- m-HfO2, Zr–Lu defect pair (ZrHf–LuHf), charge 0, spin 1/2, about C1 symmetry, nucleus: Hf with 7 O at 2.04 to 2.21 Å, 2.21 Å from the atom with the most spin: r²SCAN on HSE06 geometries spin density integrated over the atom's Voronoi cell -0.012 electrons